PBEsol on rescaled r²SCAN geometries predicts that a He interstitial in tungsten mononitride (Pm-3m, cubic) (He partial pressure 1 bar, compound phases not considered) (remark: not checked against measurements) has a log10 of the solubility in He atoms per host atom (100 °C) of -26.8, a log10 of the solubility in He atoms per host atom (400 °C) of -18.1 and a log10 of the solubility in He atoms per host atom (800 °C) of -14.1.